Relaxed structures from a DFT study of MoI4 adsorbed on Si-terminated tetragonal MoSi2(112) precovered with 16.9 Si per nm²

They can include metastable forms and reference structures, such as a clean host or a free molecule. Learned potentials proposed many of the starting structures, and made any amorphous part.

A slab (I4Mo25Si81, net moment 1.4 μB), relaxed in rev-vdW-DF2 with the first 48 atoms held:
110
Lattice="12.8556 0 0 -3.222 9.6417 0 0 0 27.5" pbc="T T F"
Si 3.178 3.18 6
Si 9.606 3.18 6
Si -0.039 6.394 6
Si 6.389 6.394 6
Si 3.172 9.608 6
Si 9.6 9.608 6
Si 5.609 2.397 6.673
Si 12.036 2.397 6.673
Si 2.392 5.611 6.673
Si 8.82 5.611 6.673
Si -0.825 8.825 6.673
Si 5.603 8.825 6.673
Mo 1.581 1.583 7.321
Mo 8.009 1.583 7.321
Mo 4.793 4.797 7.321
Mo 11.22 4.797 7.321
Mo 1.576 8.011 7.321
Mo 8.004 8.011 7.321
Si 3.982 0.769 7.968
Si 10.41 0.769 7.968
Si 0.765 3.983 7.968
Si 7.193 3.983 7.968
Si 3.977 7.197 7.968
Si 10.404 7.197 7.968
Si 3.196 3.199 8.641
Si 9.624 3.199 8.641
Si -0.02 6.413 8.641
Si 6.407 6.413 8.641
Si 3.191 9.627 8.641
Si 9.619 9.627 8.641
Mo 5.597 2.385 9.289
Mo 12.024 2.385 9.289
Mo 2.38 5.599 9.289
Mo 8.808 5.599 9.289
Mo -0.836 8.813 9.289
Mo 5.591 8.813 9.289
Si 1.57 1.571 9.937
Si 7.997 1.571 9.937
Si 4.781 4.785 9.937
Si 11.209 4.785 9.937
Si 1.564 7.999 9.937
Si 7.992 7.999 9.937
Si 4 0.787 10.609
Si 10.428 0.787 10.609
Si 0.784 4.001 10.609
Si 7.212 4.001 10.609
Si 3.995 7.215 10.609
Si 10.423 7.215 10.609
Mo 3.182 3.185 11.318
Mo 9.606 3.187 11.287
Mo -0.018 6.383 11.294
Mo 6.413 6.42 11.31
Mo 3.165 9.629 11.252
Mo 9.633 9.63 11.323
Si 5.576 2.415 11.868
Si 12.012 2.4 11.911
Si 2.368 5.588 11.892
Si -0.827 8.795 11.925
Si 5.6 8.815 11.921
Si 8.836 5.589 11.998
Si 1.617 7.992 12.384
Si 1.636 1.588 12.545
Si 8.017 8.093 12.508
Si 8.009 1.61 12.567
Si 4.769 4.827 12.63
Si 11.141 4.765 12.745
Mo 10.38 0.826 13.221
Mo 7.115 3.996 13.198
Mo 3.95 7.258 13.153
Mo 4.074 0.704 13.296
Mo 0.798 3.934 13.331
Mo -2.317 7.251 13.279
Si 3.251 9.594 13.723
Si 6.714 6.42 13.811
Si 9.399 3.144 13.914
Si 0.032 6.351 13.861
Si 9.591 9.593 13.905
Si 3.219 3.156 13.954
Si 6.011 2.123 14.473
Si 2.76 5.425 14.472
Si 11.591 2.914 14.579
Si -0.842 9.051 14.668
Si 5.42 9.337 14.729
Si 1.58 8.068 14.786
Si 8.682 7.352 15.009
Si 1.076 1.897 15.168
Si 6.013 4.673 15.444
Si 11.04 0.008 15.594
Si 5.121 6.93 15.56
Si -1.752 6.287 15.683
Si 3.416 1.576 15.804
Si 0.308 4.8 15.879
Si 8.079 3.713 15.97
Si 3.056 7.664 16.624
Si 4.169 3.819 16.689
Si 6.59 1.95 16.756
Si 11.553 3.407 16.95
Si 2.396 5.394 16.863
Si -1.322 8.325 16.871
Si 12.438 1.23 17.023
Si 6.499 8.227 17.001
Si 4.502 9.542 17.045
Si 9.696 4.998 17.101
Si 8.674 7.201 17.425
Mo 4.563 1.879 18.179
I 0.839 8.688 18.372
Si -2.928 9.05 18.42
I 5.332 4.485 19.143
I 2.031 2.378 19.182
I 6.488 1.003 20

A slab (I4Mo25Si81, net moment 1.8 μB), relaxed in rev-vdW-DF2 with the first 48 atoms held:
110
Lattice="12.8556 0 0 -3.222 9.6417 0 0 0 27.5" pbc="T T F"
Si 3.178 3.18 6
Si 9.606 3.18 6
Si -0.039 6.394 6
Si 6.389 6.394 6
Si 3.172 9.608 6
Si 9.6 9.608 6
Si 5.609 2.397 6.673
Si 12.036 2.397 6.673
Si 2.392 5.611 6.673
Si 8.82 5.611 6.673
Si -0.825 8.825 6.673
Si 5.603 8.825 6.673
Mo 1.581 1.583 7.321
Mo 8.009 1.583 7.321
Mo 4.793 4.797 7.321
Mo 11.22 4.797 7.321
Mo 1.576 8.011 7.321
Mo 8.004 8.011 7.321
Si 3.982 0.769 7.968
Si 10.41 0.769 7.968
Si 0.765 3.983 7.968
Si 7.193 3.983 7.968
Si 3.977 7.197 7.968
Si 10.404 7.197 7.968
Si 3.196 3.199 8.641
Si 9.624 3.199 8.641
Si -0.02 6.413 8.641
Si 6.407 6.413 8.641
Si 3.191 9.627 8.641
Si 9.619 9.627 8.641
Mo 5.597 2.385 9.289
Mo 12.024 2.385 9.289
Mo 2.38 5.599 9.289
Mo 8.808 5.599 9.289
Mo -0.836 8.813 9.289
Mo 5.591 8.813 9.289
Si 1.57 1.571 9.937
Si 7.997 1.571 9.937
Si 4.781 4.785 9.937
Si 11.209 4.785 9.937
Si 1.564 7.999 9.937
Si 7.992 7.999 9.937
Si 4 0.787 10.609
Si 10.428 0.787 10.609
Si 0.784 4.001 10.609
Si 7.212 4.001 10.609
Si 3.995 7.215 10.609
Si 10.423 7.215 10.609
Mo 3.184 3.192 11.297
Mo 9.606 3.179 11.278
Mo -0.005 6.381 11.303
Mo 6.409 6.424 11.312
Mo 3.167 9.62 11.279
Mo 9.623 9.637 11.27
Si 5.575 2.406 11.891
Si 12.013 2.414 11.895
Si 2.379 5.606 11.912
Si -0.802 8.776 11.9
Si 5.595 8.822 11.925
Si 8.844 5.577 11.99
Si 1.606 1.601 12.511
Si 1.632 7.97 12.544
Si 8.016 8.075 12.471
Si 7.991 1.591 12.6
Si 4.793 4.827 12.647
Si 11.159 4.791 12.726
Mo 10.402 0.841 13.206
Mo 7.125 3.974 13.198
Mo -2.355 7.267 13.197
Mo 4.018 7.26 13.226
Mo 4.054 0.717 13.272
Mo 0.809 3.938 13.296
Si 6.782 6.389 13.818
Si 3.177 9.529 13.806
Si 9.449 9.563 13.813
Si 3.229 3.13 13.863
Si 9.442 3.165 13.864
Si 0.035 6.415 13.894
Si 2.83 5.358 14.476
Si -1.18 9.313 14.464
Si 5.986 2.113 14.571
Si 11.622 2.981 14.571
Si 5.467 9.314 14.653
Si 8.737 7.354 15.027
Si 1.053 8.404 15.145
Si 1.165 2.093 15.179
Si 6.043 4.599 15.463
Si 11.073 0.069 15.623
Si 5.383 6.889 15.634
Si -1.694 6.481 15.689
Si 3.473 1.593 15.807
Si 8.22 3.81 15.879
Si 0.431 4.885 15.873
Si 3.14 7.561 16.003
Si -0.894 8.556 16.665
Si 6.868 2.083 16.858
Si 11.639 3.503 16.93
Si 4.328 3.603 16.857
Si 2.566 5.388 16.882
Si 4.415 9.463 16.915
Si -0.296 1.315 16.973
Si 9.791 5.099 17.098
Si 6.545 8.335 17.095
Si 8.831 7.334 17.456
Si -2.546 9.163 18.307
Mo 5.523 2.725 18.868
I 2.445 9.587 19.208
I 5.483 5.451 19.271
I 2.814 2.457 19.375
I 8.259 2.823 19.465
